Computed values

Q: What does AM05 give for Ag on the Au site (Ag_Au) in Zr2AuAl2 [P4/mbm] (sublattice concentration 1/8)?
A: The density of states within about 0.4 eV of the Fermi level is 0.453 states/eV per atom.

Task: estimate the rev-vdW-DF2 result for Y2HfN3 [I4/mmm] (remark: doubtful: it includes the strain energy of another functional's geometry).
Answer: formation energy -1.97 eV per atom